First-principles data

Within DFT (PBEsol), AlGaS2Te [Cc] is found to have a Hill shear modulus of 19.84 GPa, an isotropic Young's modulus in the Voigt–Reuss–Hill (VRH) scheme of 48.01 GPa, a highest Gamma-point phonon wavenumber of the calculated cell of 442.4 cm⁻¹, a formation energy referenced to the I41md phases of Ga2S2Te and Al2S2Te of 0.733 meV per atom, an isotropic Poisson ratio (VRH) of 0.210 and a longitudinal sound speed in the polycrystalline material of 3.759 km s⁻¹.

SrIrO6I [P312] was studied in BLYP, where its Hill shear modulus equals 36.76 GPa, its isotropic Young's modulus in the Voigt–Reuss–Hill (VRH) scheme equals 94.49 GPa, its elastic tensor component C11 equals 161.2 GPa, its elastic tensor component C12 equals 72.24 GPa and its elastic tensor component C13 equals 42.43 GPa.

Cs3Li3Sb2 [R-3m] was studied in DFT (PBEsol), where its Hill shear modulus equals 4.90 GPa, its isotropic Young's modulus in the Voigt–Reuss–Hill (VRH) scheme equals 13.08 GPa, its elastic tensor component C11 equals 22.46 GPa, its elastic tensor component C12 equals 8.39 GPa and its elastic tensor component C13 equals 8.94 GPa.

Within PET-MAD-S 1.6 (machine-learned potential), RbIn2TlSe4 [P-6m2] is found to have a Hill shear modulus of 20.81 GPa, an isotropic Young's modulus in the Voigt–Reuss–Hill (VRH) scheme of 53.48 GPa, an elastic tensor component C11 of 70.02 GPa, an elastic tensor component C12 of 31.94 GPa, an elastic tensor component C13 of 24.29 GPa and an elastic tensor component C33 of 71.69 GPa.

Mg2SnTe3 [Immm] was studied in DFT (r2SCAN), where its Hill shear modulus equals 28.06 GPa, its isotropic Young's modulus in the Voigt–Reuss–Hill (VRH) scheme equals 70.38 GPa, its isotropic Poisson ratio (VRH) equals 0.254, its longitudinal sound speed in the polycrystalline material equals 3.997 km s⁻¹ and its aggregate shear-wave velocity VS equals 2.294 km s⁻¹.

Within PET-OMAD-S (machine-learned potential), Al2BAs3 [I-4m2] is found to have a Hill shear modulus of 47.27 GPa, an isotropic Young's modulus in the Voigt–Reuss–Hill (VRH) scheme of 118.9 GPa, an elastic tensor component C11 of 148.1 GPa, an elastic tensor component C12 of 30.42 GPa, an elastic tensor component C13 of 59.20 GPa and an elastic tensor component C33 of 147.0 GPa.

Within PET-OMAD-S (machine-learned potential), Cs2MgPbSe4 [I-42m] is found to have a Hill shear modulus of 11.21 GPa, an isotropic Young's modulus in the Voigt–Reuss–Hill (VRH) scheme of 28.21 GPa, an elastic tensor component C11 of 36.34 GPa, an elastic tensor component C12 of 7.81 GPa, an elastic tensor component C13 of 7.15 GPa and an elastic tensor component C33 of 62.84 GPa.

Within PET-OMAD-S (machine-learned potential), Ru2AlSn [P4/mmm] is found to have a Hill shear modulus of 98.96 GPa, an isotropic Young's modulus in the Voigt–Reuss–Hill (VRH) scheme of 254.6 GPa, a highest Gamma-point phonon wavenumber of the calculated cell of 282.8 cm⁻¹, a formation energy referenced to the Pm-3m phases of RuAl and RuSn of -10.38 meV per atom, an isotropic Poisson ratio (VRH) of 0.287 and a longitudinal sound speed in the polycrystalline material of 5.806 km s⁻¹.

Within DFT (PBEsol), AgZnVS3O [P1] is found to have a Hill shear modulus of 11.42 GPa, an isotropic Young's modulus in the Voigt–Reuss–Hill (VRH) scheme of 28.99 GPa, a highest Gamma-point phonon wavenumber of the calculated cell of 862.5 cm⁻¹, a formation energy referenced to the I-4 phases of AgZnVO4 and AgZnVS4 of -3.771 meV per atom, an isotropic Poisson ratio (VRH) of 0.269 and a longitudinal sound speed in the polycrystalline material of 3.073 km s⁻¹.

Within DFT (PBEsol), Mg2Hg2ZnSe5 [R3m] is found to have a Hill shear modulus of 15.71 GPa, an isotropic Young's modulus in the Voigt–Reuss–Hill (VRH) scheme of 42.75 GPa, an elastic tensor component C11 of 77.58 GPa, an elastic tensor component C12 of 41.01 GPa and an elastic tensor component C13 of 35.53 GPa.

La2Al2SeS3 [Cm] was studied in DFT (PBEsol), where its Hill shear modulus equals 42.27 GPa, its isotropic Young's modulus in the Voigt–Reuss–Hill (VRH) scheme equals 105.7 GPa, its highest Gamma-point phonon wavenumber of the calculated cell equals 379.1 cm⁻¹, its formation energy referenced to the Pm phases of LaAlSe2 and LaAlS2 equals 23.03 meV per atom, its isotropic Poisson ratio (VRH) equals 0.250 and its longitudinal sound speed in the polycrystalline material equals 5.164 km s⁻¹.

Within PET-OMAD-S (machine-learned potential), SrMg2Bi2 [P-3m1] is found to have a Hill shear modulus of 22.03 GPa, an isotropic Young's modulus in the Voigt–Reuss–Hill (VRH) scheme of 55.29 GPa, an elastic tensor component C11 of 69.97 GPa, an elastic tensor component C12 of 25.22 GPa, an elastic tensor component C13 of 23.34 GPa and an elastic tensor component C33 of 56.32 GPa.

Within PET-OMat-S (machine-learned potential), Mo3As2P [P-62c] is found to have a Hill shear modulus of 119.8 GPa, an isotropic Young's modulus in the Voigt–Reuss–Hill (VRH) scheme of 297.2 GPa, a highest Gamma-point phonon wavenumber of the calculated cell of 358.1 cm⁻¹, a formation energy referenced to the P-6m2 phases of MoP and MoAs of 18.05 meV per atom, an isotropic Poisson ratio (VRH) of 0.240 and a longitudinal sound speed in the polycrystalline material of 6.511 km s⁻¹.

Within Stillinger-Weber (force field), HgZn4Te5 [I-4m2] is found to have a Hill shear modulus of 18.44 GPa, an isotropic Young's modulus in the Voigt–Reuss–Hill (VRH) scheme of 49.19 GPa, an elastic tensor component C11 of 77.30 GPa, an elastic tensor component C12 of 32.18 GPa, an elastic tensor component C13 of 38.78 GPa and an elastic tensor component C33 of 68.77 GPa.

Within PET-MAD-S 1.6 (machine-learned potential), Cd3SnS2Se2 [Cmmm] is found to have a Hill shear modulus of 29.03 GPa, an isotropic Young's modulus in the Voigt–Reuss–Hill (VRH) scheme of 75.69 GPa, an isotropic Poisson ratio (VRH) of 0.304, a longitudinal sound speed in the polycrystalline material of 4.068 km s⁻¹, an aggregate shear-wave velocity VS of 2.160 km s⁻¹ and a Debye temperature ΘD from the average sound velocity of 254.1 K.

Within PET-OMat-S (machine-learned potential), Ag2GeS2Te [Cmc21] is found to have a Hill shear modulus of 14.16 GPa, an isotropic Young's modulus in the Voigt–Reuss–Hill (VRH) scheme of 38.52 GPa, a highest Gamma-point phonon wavenumber of the calculated cell of 364.9 cm⁻¹, an isotropic Poisson ratio (VRH) of 0.360, a longitudinal sound speed in the polycrystalline material of 3.551 km s⁻¹ and an aggregate shear-wave velocity VS of 1.660 km s⁻¹.